- orthorhombic SnSiO₄ [Cmmm, no. 65], -1.6% biaxial strain in the (100) plane: HSE06@PBE calculated smallest direct gap 3.928 eV
- delafossite RhCuO₂ [R3̄m, no. 166], +3.6% biaxial strain in the (0001) plane: PBE energy relative to the unstrained cell 18.40 meV/atom, mean in-plane stress, positive in tension 6.834 GPa